Simulation summary

SrPa2O6 in No. 139, (1 0 0) slab by r2SCAN meta-GGA => surface energy 1.21 J m-2
Ca2Mg4P3Cl3 in No. 147, (0001) slab by r2SCAN meta-GGA => surface energy 0.02 J m-2
Cs2Nd2Se3S in No. 166 by r2SCAN+rVV10 (remark: 4f levels left out) => calculated bandgap 2.12 eV
In3AlO6 in No. 146 by HSE06 hybrid DFT => calculated Eg^dir 3.56 eV, calculated energy gap including spin-orbit interaction 3.45 eV, theoretical density 6.77 g cm⁻³, decomposition energy ΔEd (compound minus competing phases) 67 meV atom⁻¹